Simulation summary

tetragonal TlCuO (space group I41/a) (temperature: 900, bands: hse06, doping: 19) was studied in Boltzmann transport at a constant relaxation time (r2SCAN's bands fitted to HSE06's, with spin-orbit coupling), where its Seebeck coefficient with 10¹⁹ electrons per cm³ at 900 K from the bands alone equals -311 μV/K, its conductivity mass with 10¹⁹ electrons per cm³ at 900 K equals 0.37 mₑ, its complexity factor with 10¹⁹ electrons per cm³ at 900 K equals 1.0, its peak power factor with electrons at 900 K for 10 fs equals 13.5 μW/(cm K²), its peak power factor with electrons at 900 K for 10 fs along the best axis equals 16.2 μW/(cm K²) and its ratio of the best axis's peak power factor with electrons at 900 K to the worst axis's at that doping equals 2.0.
orthorhombic Cs2VSbO6 (space group Pnma) (temperature: 900, bands: hse06, doping: 19) was studied in Boltzmann transport at a constant relaxation time (r2SCAN's bands fitted to HSE06's, with spin-orbit coupling), where its Seebeck coefficient with 10¹⁹ electrons per cm³ at 900 K from the bands alone equals -505 μV/K, its conductivity mass with 10¹⁹ electrons per cm³ at 900 K equals 1.63 mₑ, its complexity factor with 10¹⁹ electrons per cm³ at 900 K equals 1.1, its peak power factor with electrons at 900 K for 10 fs equals 22.1 μW/(cm K²), its peak power factor with electrons at 900 K for 10 fs along the best axis equals 66.3 μW/(cm K²) and its ratio of the best axis's peak power factor with electrons at 900 K to the worst axis's at that doping equals 692.8.
monoclinic PbSn3Se4 (space group P21/m) (temperature: 900, bands: hse06, doping: 19) was studied in Boltzmann transport at a constant relaxation time (r2SCAN's bands fitted to HSE06's, with spin-orbit coupling), where its Seebeck coefficient with 10¹⁹ electrons per cm³ at 900 K from the bands alone equals -436 μV/K, its conductivity mass with 10¹⁹ electrons per cm³ at 900 K equals 0.32 mₑ, its complexity factor with 10¹⁹ electrons per cm³ at 900 K equals 5.4, its peak power factor with electrons at 900 K for 10 fs equals 68.2 μW/(cm K²), its peak power factor with electrons at 900 K for 10 fs along the best axis equals 152.5 μW/(cm K²) and its ratio of the best axis's peak power factor with electrons at 900 K to the worst axis's at that doping equals 6.9.
Within Boltzmann transport at a constant relaxation time (r2SCAN's bands fitted to HSE06's, with spin-orbit coupling), tetragonal Cu2MoO4 (space group I-4) (temperature: 900, bands: hse06, doping: 19) is found to have a Seebeck coefficient with 10¹⁹ electrons per cm³ at 900 K from the bands alone of -539 μV/K, a conductivity mass with 10¹⁹ electrons per cm³ at 900 K of 2.01 mₑ, a complexity factor with 10¹⁹ electrons per cm³ at 900 K of 1.1, a peak power factor with electrons at 900 K for 10 fs of 30.6 μW/(cm K²), a peak power factor with electrons at 900 K for 10 fs along the best axis of 44.8 μW/(cm K²) and a ratio of the best axis's peak power factor with electrons at 900 K to the worst axis's at that doping of 18.1.
tetragonal Ag3AuIn2Ga2Te8 (space group P-4) (temperature: 900, bands: hse06, doping: 19) was studied in Boltzmann transport at a constant relaxation time (r2SCAN's bands fitted to HSE06's, with spin-orbit coupling), where its Seebeck coefficient with 10¹⁹ electrons per cm³ at 900 K from the bands alone equals -153 μV/K, its conductivity mass with 10¹⁹ electrons per cm³ at 900 K equals 0.13 mₑ, its complexity factor with 10¹⁹ electrons per cm³ at 900 K equals 0.6, its peak power factor with electrons at 900 K for 10 fs equals 5.4 μW/(cm K²), its peak power factor with electrons at 900 K for 10 fs along the best axis equals 5.5 μW/(cm K²) and its ratio of the best axis's peak power factor with electrons at 900 K to the worst axis's at that doping equals 1.1.
Within Boltzmann transport at a constant relaxation time (r2SCAN's bands fitted to HSE06's, with spin-orbit coupling), monoclinic Sr3SnI2 (space group C2/m) (temperature: 900, bands: hse06, doping: 19) is found to have a Seebeck coefficient with 10¹⁹ electrons per cm³ at 900 K from the bands alone of -410 μV/K, a conductivity mass with 10¹⁹ electrons per cm³ at 900 K of 0.44 mₑ, a complexity factor with 10¹⁹ electrons per cm³ at 900 K of 3.3, a peak power factor with electrons at 900 K for 10 fs of 45.6 μW/(cm K²), a peak power factor with electrons at 900 K for 10 fs along the best axis of 52.4 μW/(cm K²) and a ratio of the best axis's peak power factor with electrons at 900 K to the worst axis's at that doping of 1.3.